DFT results

When V-doped 2H-WSe2 (P63/mmc, 12.5% of W sites substituted, 2.0×10²¹ cm⁻³) (bulk layered compound, periodic impurities in the neutral charge state, lattice vectors from r2SCAN+rVV10 before doping, SOC off) is calculated with TASK on r²SCAN+rVV10 geometries (remark: not checked against measurements), the shift on doping of the lowest level into which the conduction band edge splits (majority spin) is -0.332 eV, the spectral weight of the lowest level into which the conduction band edge splits (majority spin) is 7 %, the shift on doping of the second-lowest level into which the conduction band edge splits (majority spin) is -0.078 eV, the spectral weight of the second-lowest level into which the conduction band edge splits (majority spin) is 43 %, the shift on doping of the third-lowest level into which the conduction band edge splits (majority spin) is 0.071 eV and the spectral weight of the third-lowest level into which the conduction band edge splits (majority spin) is 28 %.